We ran r²SCAN+rVV10 on MoCl5 adsorbed on a full inhibitor layer of butylsilane (bound by SiH3(nBu) → SiC4H11* + ½ H2; 4.7 per nm²), less one molecule per cell, on bare W(110) (1.48 nm² cell) (remark: the adsorbed precursor is ionized, so this holds only at about one per cell; the reference layer relaxed to a lower form) and found that its shortest distance from the molecule's Cl to an inhibitor's H is 2.60 Å, its height of the precursor's Mo above the undisturbed layer's top heavy atom is -0.3 Å and its net Bader charge of the adsorbed molecule is -0.83 e. When the reaction O-[C3H9Si]* + HfCl4 → O-HfCl3* + [C3H9Si]Cl at a full inhibitor layer of (dimethylamino)trimethylsilane (bound by SiMe3(NMe2) + H* → SiC3H9* + C2H7N; 3.0 per nm²) on hydroxylated monoclinic ZrO2 (-111) surface with a bridging OH density of 4.5 nm⁻² (1.33 nm² cell, gas at 10 Pa) is calculated with transition-state theory on ωB97M-V//r²SCAN+rVV10 (remark: not checked against measurements; from a constrained structure, not a true saddle; the top may be a constrained point on the way into the layer; with estimated vibrations), the log10 of the net rate per site in s⁻¹, ignoring competing reactions (150 °C) is -7.2, the log10 of the net rate per site in s⁻¹, ignoring competing reactions (250 °C) is -6.2 and the log10 of the net rate per site in s⁻¹, ignoring competing reactions (350 °C) is -5.5. When the reaction RuCpEt(CO)2 → Ru(C5H5)Et(CO)* + CO* (RuCpEt(CO)2 = dicarbonyl(cyclopentadienyl)(ethyl)ruthenium) at a full inhibitor layer of acetylacetone (enol) (bound by Hacac → C5H7O2* + ½ H2; 3.4 per nm²), less one molecule per cell, on bare TiN(100) (1.78 nm² cell) is calculated with r²SCAN+rVV10 (remark: an unconfirmed saddle), the reacting Ru-C distance at the transition state is 2.57 Å and the reacting C-Ti distance at the transition state is 2.25 Å. When the reaction [C6H6N]* + NiCp2 → C5H5* + [C6H6N]Ni(C5H5) (NiCp2 = bis(cyclopentadienyl)nickel) at a full inhibitor layer of aniline (bound by aniline → C6H6N* + ½ H2; 5.4 per nm²), less one molecule per cell, on bare Cu(111) (1.48 nm² cell, gas at 10 Pa) is calculated with transition-state theory on r²SCAN+rVV10 (remark: not checked against measurements; a higher saddle may lie on the way; a lower path may exist; an inhibitor lifts off the surface, over an unknown barrier; from a constrained structure, not a true saddle; with estimated vibrations), the log10 of the prefactor of the reaction from the adsorbed state in s⁻¹ (250 °C) is 13.1 and the log10 of the rate constant of the reaction from the adsorbed state in s⁻¹ (250 °C) is -16.9. When the reaction MoO2Br* + H2 → MoHOBr(OH)* on amorphous HfO2 with 6.7 OH per square nanometre, following O-H* + MoO2Br2 → O-MoO2Br* + HBr (1.19 nm² cell, gas at 10 Pa) is calculated with transition-state theory on optB88-vdW//r²SCAN+rVV10 (remark: not checked against measurements; one patch of a glass that a learned potential made; with estimated vibrations), the log10 of the rate constant of the reaction from the adsorbed state in s⁻¹ (250 °C) is -4.2. We ran HSE06-D3(BJ)//r²SCAN+rVV10 on the reaction [C6H5O3P]H* + HfCl4 → [C6H5O3P]HfCl3* + HCl at a full inhibitor layer of phenylphosphonic acid (bound by PhPO3H2 + OH* → PC6H6O3* + H2O; 3.4 per nm²), less one molecule per cell, on amorphous SiO2 surface bearing 4.1 OH groups per nm² (1.45 nm² cell) (remark: not checked against measurements; from a constrained structure, not a true saddle; one patch of a glass that a learned potential made; the constraint may raise the top; the products lie above the transition state; the slab has a lower form) and found that its transition-state energy (relative to the separated reactants) is -1.60 eV. We ran optB88-vdW//r²SCAN+rVV10 on the reaction HfCp(OMe)3 → Hf(C5H5)(OMe)2* + OMe* (HfCp(OMe)3 = (cyclopentadienyl)trimethoxohafnium) on disordered RuO2 adlayer on Ru(0001) with surface OH coverage of 3.8 per nm² (model of native RuOx on Ru) (1.57 nm² cell) (remark: not checked against measurements; its electronic state is in doubt; one patch of a glass that a learned potential made) and found that its reaction energy (from the separated reactants to the adsorbed products, with the surface annealed) is -1.29 eV. When the reaction Ru(EtCp)2 → C14H17Ru* + H* (by C-H scission; Ru(EtCp)2 = bis(ethylcyclopentadienyl)ruthenium) at a full inhibitor layer of phenylphosphonic acid (bound by PhPO3H2 → PC6H6O3* + ½ H2; 1.9 per nm²), less one molecule per cell, on bare Ru(0001) surface (1.57 nm² cell, gas at 10 Pa) is calculated with transition-state theory on rev-vdW-DF2//r²SCAN+rVV10 (remark: not checked against measurements; with estimated vibrations), the Arrhenius activation energy of the reaction from the adsorbed state (250 °C) is 0.07 eV, the log10 of the rate constant of the reaction from the adsorbed state in s⁻¹ (250 °C) is 12.4, the log10 of the reverse rate constant in s⁻¹ (250 °C) is 6.8 and the log10 of the reaction probability per collision (250 °C) is 0.0. We ran transition-state theory on r²SCAN+rVV10 on the reaction [C5H13O2Si]* + Mo(CO)6 → [C5H13O2Si]Mo(CO)5* + CO at a full inhibitor layer of trimethoxy(propyl)silane (bound by Si(nPr)(OMe)3 → SiC5H13O2* + CH2O* + ½ H2; 2.0 per nm²) on bare Mo(110) (1.54 nm² cell, gas at 10 Pa) (remark: not checked against measurements; from a constrained structure, not a true saddle; the top may be a constrained point on the way into the layer; with estimated vibrations) and found that its Arrhenius activation energy of the reaction from the adsorbed state (250 °C) is 0.63 eV, its log10 of the prefactor of the reaction from the adsorbed state in s⁻¹ (250 °C) is 9.4, its log10 of the rate constant of the reaction from the adsorbed state in s⁻¹ (250 °C) is 3.3 and its log10 of the reaction probability per collision (250 °C) is -9.1. When Mo(CO)6 adsorbed on a full inhibitor layer of octylphosphonic acid (bound by OctPO3H2 + NH2* → PC8H18O3* + NH3; 4.3 per nm²) on a-Si3N4 slab terminated by NH2 (4.3 nm⁻²) and NH (4.3 nm⁻²) (1.16 nm² cell) is calculated with transition-state theory on optB88-vdW//r²SCAN+rVV10 (remark: not checked against measurements; one patch of a glass that a learned potential made; the slab has a lower form; with estimated vibrations), the Arrhenius activation energy of molecular desorption (250 °C) is 0.52 eV, the log10 of the rate constant of molecular desorption in s⁻¹ (150 °C) is 10.2, the log10 of the rate constant of molecular desorption in s⁻¹ (250 °C) is 11.4 and the log10 of the rate constant of molecular desorption in s⁻¹ (350 °C) is 12.2. We ran transition-state theory on rev-vdW-DF2//r²SCAN+rVV10 on the reaction Ru(tmm)(CO)3 → C7H5O3Ru* + H* (by C-H scission, and then H2O leaves to the gas; Ru(tmm)(CO)3 = tricarbonyl(trimethylenemethane)ruthenium) at a full inhibitor layer of aniline (bound by aniline + OH* → C6H6N* + H2O; 3.6 per nm²), less one molecule per cell, on wurtzite-type CoO(0001) surface with a bridging OH coverage of 5.7 nm⁻² (model of the native oxide of Co) (1.40 nm² cell, gas at 10 Pa) (remark: not checked against measurements; an unconfirmed saddle; other bonds change too; this method nearly closes the oxide's gap; with estimated vibrations) and found that its log10 of the reverse rate constant in s⁻¹ (250 °C) is 12.0. We ran transition-state theory on optB88-vdW//r²SCAN+rVV10 on the reaction O-H* + MoCl5 → O-MoCl4* + HCl at a full inhibitor layer of butanethiol (bound by BuSH + OH* → C4H9S* + H2O; 3.1 per nm²), less one molecule per cell, on amorphous Ta2O5 surface bearing 4.7 OH groups per nm² (1.27 nm² cell, gas at 10 Pa) (remark: not checked against measurements; from a constrained structure, not a true saddle; one patch of a glass that a learned potential made; the products lie above the transition state; the slab has a lower form; with estimated vibrations) and found that its log10 of the net rate per site in s⁻¹, ignoring competing reactions (250 °C) is 3.3, its log10 of the net rate per site in s⁻¹, ignoring competing reactions (400 °C) is 3.4 and its log10 of the net rate per site in s⁻¹, ignoring competing reactions (550 °C) is 2.8. We ran transition-state theory on optB88-vdW//r²SCAN+rVV10 on the reaction SiMe3(NMe2) → C5H14NSi* + H* (by C-H scission; SiMe3(NMe2) = (dimethylamino)trimethylsilane) on bare Rh(111) surface (0.99 nm² cell, gas at 10 Pa) (remark: r2SCAN+rVV10 missed its lab check on sticking probabilities; its electronic state is in doubt; r2SCAN+rVV10's magnetism here may be an artefact; with estimated vibrations) and found that its Arrhenius activation energy of the reaction from the adsorbed state (250 °C) is 0.41 eV, its log10 of the rate constant of the reaction from the adsorbed state in s⁻¹ (250 °C) is 8.5, its log10 of the reverse rate constant in s⁻¹ (250 °C) is 4.8 and its log10 of the reaction probability per collision (250 °C) is 0.0. We ran transition-state theory on optB88-vdW//r²SCAN+rVV10 on the reaction O-H* + MoCl5 → O-MoCl4* + HCl at a full inhibitor layer of (dimethylamino)trimethylsilane (bound by SiMe3(NMe2) + H* → SiC3H9* + C2H7N; 2.7 per nm²) on amorphous MoO3 slab with a surface OH density of 4.1 per nm², modeling the native oxide on molybdenum (1.46 nm² cell, gas at 10 Pa) (remark: not checked against measurements; a product has no bond to the surface, and might desorb; a surface atom is drawn up, over an unknown barrier; an electron may have moved between the precursor and the surface; from a constrained structure, not a true saddle; its electronic state is in doubt; may be too low, as electrons probably enter the slab's coarsely sampled conduction band; one patch of a glass that a learned potential made; the true top may be higher; with estimated vibrations) and found that its log10 of the net rate per site in s⁻¹, ignoring competing reactions (250 °C) is 3.0, its log10 of the net rate per site in s⁻¹, ignoring competing reactions (400 °C) is 2.3 and its log10 of the net rate per site in s⁻¹, ignoring competing reactions (550 °C) is 1.8. We ran r²SCAN+rVV10 on the reaction Ru(dmbd)(CO)3 → Ru(dmbd)(CO)2* + CO (Ru(dmbd)(CO)3 = tricarbonyl(2,3-dimethylbutadiene)ruthenium) on H-covered Si0.5Ge0.5(100)-(2×1) in which both atoms of every dimer carry one H each (1.22 nm² cell) (remark: one random arrangement of the alloy) and found that its Ru-C distance at the transition state (a bond that the reaction breaks) is 2.59 Å and its lower bound on the transition state's imaginary frequency is 90 cm-1. We ran transition-state theory on rev-vdW-DF2//r²SCAN+rVV10 on the reaction Ru(EtCp)2 → C14H17Ru* + H* (by C-H scission; Ru(EtCp)2 = bis(ethylcyclopentadienyl)ruthenium) at a full inhibitor layer of butylphosphonic acid (bound by BuPO3H2 → PC4H10O3* + ½ H2; 5.4 per nm²), less one molecule per cell, on bare Co(0001) surface (1.47 nm² cell, gas at 10 Pa) (remark: not checked against measurements; with estimated vibrations) and found that its Arrhenius activation energy of the reaction from the adsorbed state (250 °C) is 2.31 eV, its log10 of the rate constant of the reaction from the adsorbed state in s⁻¹ (250 °C) is -9.1, its log10 of the reverse rate constant in s⁻¹ (250 °C) is 9.0 and its log10 of the reaction probability per collision (250 °C) is -21.9.